First-principles data

Within LDA, the (001) surface of D1a MoNi₄ (7.0 Å slab) is found to have an average DOS within approximately ±0.2 eV of the Fermi level of 1.007 states/eV per atom.
simple cubic Ge was studied in LDA, where its average DOS within approximately ±0.2 eV of the Fermi level equals 0.450 states/eV per atom and its mean carrier speed at the Fermi energy equals 14.54 10⁵ m/s.